According to DFT-r2SCAN, WSb2O6 [P21/c, no. 14] has a surface energy weighted by Wulff facet area fractions of 0.43 J/m2, a surface area fraction of the dominant form on the equilibrium crystal shape of 41 %, an ECS flatness of 1.66, an elongation of the equilibrium morphology of 1.09, a Wadell sphericity of the Wulff polyhedron of 0.86 and a formation energy ΔEf for a 5 nm crystallite of -1.767 eV/atom.
According to r2SCAN+rVV10, Ba2(PO4)I [I4/mcm, no. 140] has a formation energy from the elements of -2.9 eV/atom.
According to DFT-PBEsol, CaNiSi [Pnma, no. 62] has a density ρ of 4.25 g/cm³, a formation energy with respect to competing phases of 56 meV per atom and a DOS(EF) of 0.58 per eV per atom.
According to DFT-r2SCAN, the carbon interstitial in GdCo3B2 [P6/mmm, no. 191] has a C binding energy (one added atom) of -1.43 eV, a partial atomic volume of a single added C atom of 10.0 Å³ and a change in total magnetic moment of the cell on adding one C atom of 1.16 μ_B.
At the DFT-r2SCAN level, Y2In4O9 [P-3c1, no. 165] shows a density ρ of 6.27 g/cm³, a formation energy with respect to competing phases of 42 meV per atom and a cohesive energy of 5.36 eV/atom.
According to DFT-r2SCAN, Li2MgO2 [Ibca, no. 73] has a formation energy from the elements of -2.3 eV/atom.
At the r2SCANh level, PbGe51 [R3, no. 146] shows a volume of 23 A^3/atom.
At the DFT-HSE06 level, Ge2Se3S [C2, no. 5] shows a theoretical minimum vertical gap between the valence and conduction bands of 2.92 eV.